Relaxed structures from a DFT study of gaseous LaCl2(OtBu); name: (tert-butoxo)dichlorolanthanum

They can include metastable forms and fragments. An ion may have rearranged or come apart. Learned potentials proposed many of the starting structures.

The neutral form of LaCl2(OtBu) (4 C, 2 Cl, 9 H, 1 La and 1 O atoms, singlet), relaxed in ωB97X-D3(BJ):
17
pbc="F F F"
La 1.872 2.23 -1.093
Cl 1.388 2.8 -3.61
Cl 4.333 2.035 -0.198
C -1.777 0.138 -0.083
C -0.319 -0.214 0.228
C -0.11 -0.375 1.736
C 0.096 -1.489 -0.513
O 0.505 0.848 -0.228
H -2.459 -0.661 0.248
H -2.062 1.07 0.431
H -1.911 0.283 -1.167
H 0.947 -0.595 1.953
H -0.726 -1.196 2.138
H -0.387 0.553 2.261
H 1.153 -1.722 -0.307
H -0.029 -1.356 -1.599
H -0.514 -2.351 -0.198

The cation of LaCl2(OtBu) (4 C, 2 Cl, 9 H, 1 La and 1 O atoms, charge +1, doublet), relaxed in ωB97X-D3(BJ):
17
pbc="F F F"
La 2.681 1.714 -0.42
Cl 2.36 1.645 -2.928
Cl 3.733 -0.414 0.475
C -1.868 0.602 0.249
C -0.416 0.136 0.134
C -0.053 -0.714 1.473
C -0.106 -0.729 -1.086
O 0.457 1.166 0.28
H -2.542 -0.265 0.277
H -2.019 1.207 1.154
H -2.12 1.211 -0.633
H 0.99 -1.051 1.429
H -0.745 -1.567 1.42
H -0.247 -0.105 2.363
H 0.936 -1.087 -1.07
H -0.271 -0.144 -2.004
H -0.768 -1.606 -1.112

The anion of LaCl2(OtBu) (4 C, 2 Cl, 9 H, 1 La and 1 O atoms, charge -1, doublet), relaxed in ωB97X-D3(BJ):
17
pbc="F F F"
La 1.887 2.384 -0.916
Cl 1.142 3.092 -3.403
Cl 4.413 1.481 -0.707
C -1.75 0.121 -0.146
C -0.298 -0.188 0.25
C -0.196 -0.376 1.771
C 0.182 -1.459 -0.468
O 0.515 0.883 -0.129
H -2.434 -0.699 0.134
H -2.084 1.045 0.353
H -1.815 0.279 -1.235
H 0.849 -0.581 2.052
H -0.827 -1.211 2.124
H -0.511 0.547 2.282
H 1.233 -1.661 -0.208
H 0.121 -1.318 -1.56
H -0.426 -2.339 -0.194

The neutral form of LaCl(OtBu) (4 C, 1 Cl, 9 H, 1 La and 1 O atoms, doublet), relaxed in ωB97X-D3(BJ):
16
pbc="F F F"
La -1.39 2.878 1.065
Cl -2.488 3.857 -1.072
C 0.406 -1.132 1.299
C 0.129 -0.159 0.149
C -0.892 -0.751 -0.827
C 1.427 0.2 -0.58
O -0.417 1.033 0.7
H -0.528 -1.358 1.837
H 0.832 -2.077 0.927
H 1.118 -0.685 2.011
H -0.515 -1.679 -1.285
H -1.832 -0.979 -0.301
H -1.11 -0.03 -1.631
H 1.221 0.919 -1.389
H 2.143 0.658 0.12
H 1.896 -0.694 -1.022

The cation of LaCl(OtBu) (4 C, 1 Cl, 9 H, 1 La and 1 O atoms, charge +1, singlet), relaxed in ωB97X-D3(BJ):
16
pbc="F F F"
La -1.279 -2.164 2.194
Cl 0.034 -4.206 1.51
C 0.898 -0.621 -0.834
C -0.061 0.242 -0.018
C -1.19 0.801 -0.88
C 0.673 1.349 0.732
O -0.676 -0.622 0.986
H 0.358 -1.441 -1.333
H 1.679 -1.053 -0.19
H 1.391 -0.016 -1.61
H -1.734 -0.012 -1.385
H -1.898 1.381 -0.268
H -0.782 1.467 -1.655
H 1.154 2.037 0.02
H 1.459 0.927 1.378
H -0.026 1.931 1.351

The anion of LaCl(OtBu) (4 C, 1 Cl, 9 H, 1 La and 1 O atoms, charge -1, singlet), relaxed in ωB97X-D3(BJ):
16
pbc="F F F"
La -1.41 2.899 1.097
Cl -2.51 4.05 -1.035
C 0.422 -1.13 1.3
C 0.124 -0.16 0.146
C -0.889 -0.789 -0.822
C 1.422 0.183 -0.601
O -0.421 1.018 0.674
H -0.507 -1.352 1.848
H 0.855 -2.077 0.933
H 1.13 -0.665 2.004
H -0.504 -1.723 -1.267
H -1.826 -1.011 -0.288
H -1.12 -0.08 -1.633
H 1.207 0.894 -1.414
H 2.134 0.661 0.09
H 1.893 -0.717 -1.032
